Computed values

| Formula | Symmetry | System | Method | Remark | Result |
|---|---|---|---|---|---|
| molybdenum oxide (Mo₃O₈) | P2₁/m, No. 11 | - | r²SCAN+U | - | enthalpy of formation -1.91 eV atom⁻¹ |
| lithium yttrium copper selenide (LiY₂CuSe₄) | R3m, No. 160 | - | r2SCAN | - | volume per atom 23.2 Å3/atom |
| barium tantalum oxide (Ba₁₃Ta₁₆O₄₈) | Fm3̄m, No. 225 | - | r2SCAN | - | theoretical density 8.47 g cm⁻³; energy relative to competing phases 23 meV/atom; cohesive energy E_c 6.97 eV atom⁻¹; DOS at the Fermi level 0.20 per eV per atom |
| (110) Sn₄Cd₄AgRh₄Li₃ surface | P4̄3m, No. 215 | - | RPBE | on the LiRh2AgCd2Sn2 side of (110), nearest to Rh | E_a(H₂(g) dissociative adsorption, RPBE) 0.19 eV |
| intermetallic BaBe₁₃ | Fm3̄c, No. 226 | - | r2SCAN | - | volume per atom 10.7 Å3/atom |
| magnesium indium nitride (MgIn₂N₂) | R3̄m, No. 166 | - | r2SCAN | - | calculated minimum direct band gap 0.65 eV |
| titanium tungsten nitride (TiWN₃) | Cmcm, No. 63 | - | r2SCAN | - | net magnetic moment μ 0.00 μB per atom |
| KIrSeS | P-3m1 | - | r2SCAN | - | shear modulus 40 GPa; Young's modulus (Y) 100 GPa |
| manganese uranium oxide (MnU₂O₆) | Immm, No. 71 | - | HSE06 | - | net magnetic moment μ 0.00 μB per atom |
| copper rhenium nitride (CuReN₂) | P6̄m2, No. 187 | - | r2SCAN | - | calculated band gap 0.66 eV |
| magnesium beryllium hafnium sulfide (MgBeHfS₄) | Pnma, No. 62 | - | r2SCAN | - | net magnetic moment μ 0.00 μB per atom |
| (001) intermetallic Ta₂Ru₃Cd₄ surface | I4/mmm, No. 139 | - | r2SCAN | - | vacuum work function 3.78 eV |
| zirconium nitride (Zr₃N) | P6₃22, No. 182 | (202̄1) face | LDA | - | surface energy per unit area 2.21 J/m2 |
| (100) intermetallic V₅W₃Re₁₀Al₂ surface | I4/mmm, No. 139 | - | r2SCAN | - | surface energy per unit area 3.34 J/m2 |
| (110) BeZnGe₂N₄ surface | I4̄, No. 82 | - | r²SCAN+rVV10 | from the mean of two faces 0.6 eV apart | electron affinity (semilocal DFT) 3.44 eV; depth of the valence band maximum below the vacuum level in semilocal DFT 6.34 eV |
| copper beryllium gallium telluride (CuBe₂GaTe₄) | Pc, No. 7 | - | HSE06+D3 | - | volume per atom 23.6 Å3/atom |
| MoVAgTeO₈ | P2₁/c, No. 14 | - | HSE06 | - | calculated minimum direct band gap 3.19 eV |
| nickel thorium oxide (Ni₂Th₇O₁₂) | I4/mmm, No. 139 | - | r2SCAN | - | net magnetic moment μ 0.00 μB per atom |
| chromium niobium sulfide (Cr₃Nb₉S₁₆) | P3̄m1, No. 164 | (0001) face | r2SCAN | - | vacuum work function 3.92 eV |
| lead hafnium tin oxide (Pb₂HfSnO₆) | R3, No. 146 | - | HSE06 | - | enthalpy of formation -1.98 eV atom⁻¹ |
| lithium vanadium molybdenum sulfide (LiVMoS₄) | Pmma, No. 51 | - | HSE06 | - | calculated band gap 1.22 eV |
| Hg₂Ag₂SiSeS₄ | C2, No. 5 | - | G0W0 from r²SCAN (with r²SCAN's spin-orbit coupling added) | - | smallest direct bandgap in single-shot GW (G₀W₀) with spin–orbit effects 1.41 eV; calculated energy of the minimum direct gap above E_g in G₀W₀ with SO coupling 0.00 eV |
| (103) Ga₂CuLi₄AsS₈ surface | P4̄2m, No. 111 | - | r²SCAN+rVV10 | may be polar | surface energy per unit area 0.66 J/m2 |
| palladium gallium silicide (Pd₂GaSi) | P2₁, No. 4 | (102) face | r2SCAN | - | surface energy per unit area 0.98 J/m2 |
| AlBeMgAgSe₄ | I4̄, No. 82 | - | HSE06 with spin-orbit coupling where it matters, at 300 K | - | m*_DOS,h (HSE06) 1.41 mₑ |
| SiTeO4 | P21/m | - | r²SCAN+rVV10 | - | energy gain upon hole self-trapping 0.63 eV; depth of the hole polaron level 2.27 eV |
| gallium boride (GaB₂) | P6/mmm, No. 191 | - | r²SCAN+rVV10 | - | net magnetic moment μ 0.00 μB per atom |
| Pd2Te3S | P21 | - | r²SCAN+rVV10 | - | bulk modulus B_0 41 GPa |
| scandium titanium carbide (Sc₃Ti₃C₄) | Cm, No. 8 | - | r2SCAN | - | bulk modulus B_0 141 GPa |
| lithium copper iodide (Li₂CuI₃) | Cmc2₁, No. 36 | (110) face | r²SCAN+rVV10 | - | surface energy per unit area 0.22 J/m2 |
| (212) intermetallic HfZn₂Al surface | P4/mmm, No. 123 | - | r2SCAN | - | surface energy per unit area 2.00 J/m2 |
| intermetallic ScZrBi | I4/mmm, No. 139 | - | r²SCAN+rVV10 | - | shear modulus 36.1 GPa; Young's modulus (Y) 94.6 GPa |